Zn3CdTe4 [P-43m] | PET-OMat-S (machine-learned potential) | bulk modulus B$_0$ 41 GPa
Ge$_2$BiSbTe$_5$ [R3m] | LDA | bulk modulus B$_0$ 38 GPa
Al$_2$SnO$_5$ [Cmcm] | GGA-PBEsol | bulk modulus B$_0$ 176 GPa
Rb$_2$KB$_2$Ta$_3$O$_{12}$ [Amm2] | SevenNet-l3i5+D3(BJ) (machine-learned potential) | bulk modulus B$_0$ 157 GPa
TaNbP$_2$O$_{10}$ [P4mm] | MACE-MPA-0 (machine-learned potential) | bulk modulus B$_0$ 101 GPa
Cs$_2$LiGaH$_6$ [P-3m1] | GGA-PBEsol | bulk modulus B$_0$ 21 GPa
Au$_2$CuSn$_3$ [P-31m] | PET-OMat-S (machine-learned potential) | bulk modulus B$_0$ 73 GPa
SnSi2GeO8 [P1] | GGA-PBEsol | bulk modulus B$_0$ 12 GPa
HfMoN2 [P-6m2] | GGA-PBEsol | bulk modulus B$_0$ 314 GPa
Pb4SeS3 [Pm-3m] | GGA-PBEsol | bulk modulus B$_0$ 55 GPa
CdMgZn$_2$Se$_4$ [P-42m] | PET-OMat-S (machine-learned potential) | bulk modulus B$_0$ 50 GPa
Zr4Ti4N5 [P-4m2] | PET-MAD-S 1.6 (machine-learned potential) | bulk modulus B$_0$ 183 GPa
ZnCd3O4 [P-43m] | MACE-MPA-0 (machine-learned potential) | bulk modulus B$_0$ 99 GPa
Ca$_2$SeS [P4/mmm] | GGA-PBE | bulk modulus B$_0$ 52 GPa
ZrNbB4 [Immm] | PET-OMat-S (machine-learned potential) | bulk modulus B$_0$ 250 GPa
Co$_8$GeSi$_7$ [R3] | PET-OMat-S (machine-learned potential) | bulk modulus B$_0$ 209 GPa
Pb2RuFeO6 [Fm-3m] | MACE-MPA-0 (machine-learned potential) (remark: not the ground state) | bulk modulus B$_0$ 165 GPa
Ga$_2$SSe [P-6m2] | PBE+D3(BJ) | bulk modulus B$_0$ 33 GPa
GaInN2 [P3m1] | SevenNet-0+D3(BJ) (machine-learned potential) | bulk modulus B$_0$ 153 GPa
PdAuSn$_8$ [C222] | GGA-PBE | bulk modulus B$_0$ 54 GPa
Zn3CdCl8 [R-3m] | LDA | bulk modulus B$_0$ 31 GPa
Ag6Cr2O8BrCl [P4mm] | PET-MAD-S 1.6 (machine-learned potential) | bulk modulus B$_0$ 60 GPa
FePtNi$_2$ [P-6m2] | EAM (force field) | bulk modulus B$_0$ 162 GPa
ReSb4 [P-1] | PET-OMAD-S (machine-learned potential) | bulk modulus B$_0$ 80 GPa